DFT results

According to DFT (r2SCAN), an In atom (bonded to 5 O and 1 H; to 5 O without the defect; 2.25 Å from the defect) at an O vacancy holding one H (charge +1; as H on metal; the missing O was bonded to 4 In; nearest metals In at 1.8 Å, In at 2.6 Å, In at 2.6 Å, In at 3.6 Å and In at 3.6 Å) in amorphous In2O3 (remark: not checked against measurements; a learned potential made the glass; includes a lasting rearrangement of the glass; without the cell's charged background, about 0.2 eV higher per unit of positive charge; with the core hole its sign may differ) has an initial-state In 1s core-level binding energy shift relative to the In average in the defect-free film of 0.26 eV and an initial-state In 1s core-level shift (CLS) from the same atom's binding energy in the pristine structure of -0.02 eV.

According to DFT (r2SCAN), an In atom (neighbours O at 2.03, 2.08, 2.18 and 2.23 Å; H at 1.94 Å; nearest metal In at 3.06 Å; 1.94 Å from the defect) at an O vacancy holding one H (charge +1; as H on metal; the missing O was bonded to 4 In; nearest metals In at 2.2 Å, In at 2.3 Å, In at 2.5 Å, In at 2.5 Å and Ga at 3.5 Å) in a-InGaZnO4 at a low density of 5.53 g/cm³ (remark: not checked against measurements; a learned potential made the glass; without the cell's charged background, about 0.2 eV higher per unit of positive charge; with the core hole its sign may differ) has an initial-state In 1s core-level binding energy shift relative to the In average in the defect-free film of 0.64 eV and an initial-state In 1s core-level shift (CLS) from the same atom's binding energy in the pristine structure of 0.41 eV.

At the DFT (r2SCAN) level, an In atom (bonded to 6 O; 2.57 Å from the defect) at an O vacancy (charge +2; the missing O was bonded to 3 In and 1 Zn; nearest metals Zn at 1.7 Å, In at 2.6 Å, In at 2.7 Å, In at 2.8 Å and Zn at 3.2 Å) in a-InZnO (In:Zn = 1:3) (remark: not checked against measurements; a learned potential made the glass; includes a lasting rearrangement of the glass; without the cell's charged background, about 0.2 eV higher per unit of positive charge; with the core hole its sign may differ) shows an initial-state In 1s core-level binding energy shift relative to the In average in the defect-free film of 0.18 eV and an initial-state In 1s core-level shift (CLS) from the same atom's binding energy in the pristine structure of 0.29 eV.

According to DFT (r2SCAN), an In atom (bonded to 6 O; 3.86 Å from the defect) at an O vacancy (charge +2; the missing O was bonded to 3 In; nearest metals In at 1.7 Å, In at 2.3 Å, In at 2.4 Å, In at 3.1 Å and In at 3.3 Å) in amorphous In-Ga-Zn oxide (In:Ga:Zn = 10:1:1) (remark: not checked against measurements; a learned potential made the glass; includes a lasting rearrangement of the glass; without the cell's charged background, about 0.2 eV higher per unit of positive charge; with the core hole its sign may differ) has an initial-state In 1s core-level binding energy shift relative to the In average in the defect-free film of -0.17 eV and an initial-state In 1s core-level shift (CLS) from the same atom's binding energy in the pristine structure of -0.19 eV.

At the DFT (r2SCAN) level, an In atom (bonded to 5 O; 2.75 Å from the defect) at an O vacancy holding two H (charge 0; as two H on metals; the missing O was bonded to 1 In and 2 Ga; nearest metals Ga at 1.9 Å, In at 2.4 Å, In at 3.1 Å, Ga at 3.3 Å and Ga at 3.4 Å) in a-InGaO (In:Ga = 1:2) (remark: not checked against measurements; a learned potential made the glass; includes a lasting rearrangement of the glass; with the core hole its sign may differ) shows an initial-state In 1s core-level binding energy shift relative to the In average in the defect-free film of 0.39 eV and an initial-state In 1s core-level shift (CLS) from the same atom's binding energy in the pristine structure of 0.12 eV.

According to DFT (r2SCAN), an In atom (bonded to 5 O; 3.55 Å from the defect) at interstitial H (charge -1; as a hydroxyl; nearest metals Zn at 2.3 Å, In at 2.5 Å, In at 2.6 Å, In at 2.6 Å and In at 2.8 Å) in amorphous oxide with a metal composition of In:Ga:Zn = 4:1:1 (remark: not checked against measurements; a learned potential made the glass; it may ionize in a larger cell; metals trap two of the electrons, and in HSE06 such forms are almost never as stable as charge +1; without the cell's charged background, about 0.2 eV higher per unit of positive charge; with the core hole its sign may differ) has an initial-state In 1s core-level binding energy shift relative to the In average in the defect-free film of -0.08 eV and an initial-state In 1s core-level shift (CLS) from the same atom's binding energy in the pristine structure of -0.05 eV.

At the DFT (r2SCAN) level, an In atom (bonded to 6 O; 3.25 Å from the defect) at an O vacancy (charge 0; the missing O was bonded to 3 In; nearest metals In at 1.9 Å, In at 2.5 Å, In at 2.5 Å, In at 3.1 Å and In at 3.3 Å) in amorphous In-Zn oxide (In:Zn = 5:1) (remark: not checked against measurements; a learned potential made the glass; it may ionize in a larger cell; with the core hole its sign may differ) shows an initial-state In 1s core-level binding energy shift relative to the In average in the defect-free film of 0.46 eV and an initial-state In 1s core-level shift (CLS) from the same atom's binding energy in the pristine structure of 0.08 eV.

At the DFT (r2SCAN) level, an In atom (bonded to 6 O; 3.39 Å from the defect) at an O vacancy (charge 0; the missing O was bonded to 1 In and 2 Ga; nearest metals Ga at 1.6 Å, In at 1.7 Å, Ga at 2.4 Å, Zn at 2.6 Å and In at 3.4 Å) in amorphous oxide with a metal composition of In:Ga:Zn = 3:1:1 (remark: not checked against measurements; a learned potential made the glass; with the core hole its sign may differ) shows an initial-state In 1s core-level binding energy shift relative to the In average in the defect-free film of 0.11 eV and an initial-state In 1s core-level shift (CLS) from the same atom's binding energy in the pristine structure of 0.08 eV.

According to DFT (r2SCAN), an In atom (neighbours O at 2.10, 2.19, 2.28, 2.32 and 2.42 Å; H at 1.77 Å; nearest metal Ga at 3.10 Å; 1.77 Å from the defect) at interstitial H (charge -1; as H on metal; nearest metals In at 1.8 Å, In at 2.2 Å, Zn at 2.4 Å, In at 2.5 Å and In at 3.1 Å) in amorphous oxide with a metal composition of In:Ga:Zn = 4:2:3 (remark: not checked against measurements; a learned potential made the glass; usually not the lowest form at this charge; without the cell's charged background, about 0.2 eV higher per unit of positive charge; with the core hole its sign may differ) has an initial-state In 1s core-level binding energy shift relative to the In average in the defect-free film of 0.45 eV and an initial-state In 1s core-level shift (CLS) from the same atom's binding energy in the pristine structure of -0.25 eV.

According to DFT (r2SCAN), an In atom (bonded to 6 O; 2.53 Å from the defect) at an O vacancy (charge +2; the missing O was bonded to 2 In and 2 Zn; nearest metals In at 2.0 Å, Zn at 2.4 Å, In at 2.5 Å, Zn at 3.2 Å and Zn at 3.3 Å) in amorphous oxide with a metal composition of In:Ga:Zn = 1:1:2 (remark: not checked against measurements; a learned potential made the glass; includes a lasting rearrangement of the glass; without the cell's charged background, about 0.2 eV higher per unit of positive charge; with the core hole its sign may differ) has an initial-state In 1s core-level binding energy shift relative to the In average in the defect-free film of -0.16 eV and an initial-state In 1s core-level shift (CLS) from the same atom's binding energy in the pristine structure of -0.18 eV.

At the DFT (r2SCAN) level, an In atom (bonded to 5 O; 3.34 Å from the defect) at an O vacancy (charge 0; the missing O was bonded to 2 In and 2 Zn; nearest metals In at 1.4 Å, Zn at 1.8 Å, Zn at 2.6 Å, In at 2.6 Å and Zn at 3.1 Å) in amorphous In-Ga-Zn oxide (In:Ga:Zn = 5:1:3) (remark: not checked against measurements; a learned potential made the glass; with the core hole its sign may differ) shows an initial-state In 1s core-level binding energy shift relative to the In average in the defect-free film of -0.27 eV and an initial-state In 1s core-level shift (CLS) from the same atom's binding energy in the pristine structure of 0.15 eV.

According to DFT (r2SCAN), an In atom (bonded to 6 O; 3.83 Å from the defect) at interstitial H (charge -1; as H on metal; nearest metals In at 1.9 Å, In at 2.0 Å, Zn at 3.1 Å, Zn at 3.3 Å and Zn at 3.5 Å) in amorphous oxide with a metal composition of In:Ga:Zn = 2:1:2 (remark: not checked against measurements; a learned potential made the glass; usually not the lowest form at this charge; includes a lasting rearrangement of the glass; without the cell's charged background, about 0.2 eV higher per unit of positive charge; with the core hole its sign may differ) has an initial-state In 1s core-level binding energy shift relative to the In average in the defect-free film of 0.05 eV and an initial-state In 1s core-level shift (CLS) from the same atom's binding energy in the pristine structure of 0.05 eV.

According to DFT (r2SCAN), an In atom (bonded to 5 O; to 6 O without the defect; 3.58 Å from the defect) at interstitial H (charge +1; as a hydroxyl; nearest metals In at 2.5 Å, In at 2.6 Å, In at 2.8 Å, In at 2.9 Å and In at 2.9 Å) in a-InGaO (In:Ga = 3:1) (remark: not checked against measurements; a learned potential made the glass; without the cell's charged background, about 0.2 eV higher per unit of positive charge; with the core hole its sign may differ) has an initial-state In 1s core-level binding energy shift relative to the In average in the defect-free film of -0.13 eV and an initial-state In 1s core-level shift (CLS) from the same atom's binding energy in the pristine structure of 0.17 eV.

According to DFT (r2SCAN), an In atom (neighbours O at 2.05, 2.11, 2.20, 2.22, 2.31 and 2.31 Å; nearest metal Ga at 2.94 Å) in amorphous In-Ga-Zn oxide (In:Ga:Zn = 2:2:1) (defect-free, quenched sample 2) (remark: not checked against measurements; a learned potential made the glass) has an initial-state In 1s core-level binding energy shift relative to the In average in the defect-free film of -0.43 eV.

According to DFT (r2SCAN), an In atom (bonded to 7 O; to 6 O without the defect; 3.56 Å from the defect) at an O vacancy holding one H (charge -1; as H on metal; the missing O was bonded to 3 In and 1 Ga; nearest metals In at 1.8 Å, In at 2.4 Å, Ga at 2.6 Å, In at 3.5 Å and In at 3.6 Å) in amorphous oxide with a metal composition of In:Ga:Zn = 2:1:1 (remark: not checked against measurements; a learned potential made the glass; it may ionize in a larger cell; metals trap two of the electrons, and in HSE06 such forms are almost never as stable as charge +1; includes a lasting rearrangement of the glass; without the cell's charged background, about 0.2 eV higher per unit of positive charge; with the core hole its sign may differ) has an initial-state In 1s core-level binding energy shift relative to the In average in the defect-free film of -0.15 eV and an initial-state In 1s core-level shift (CLS) from the same atom's binding energy in the pristine structure of -0.25 eV.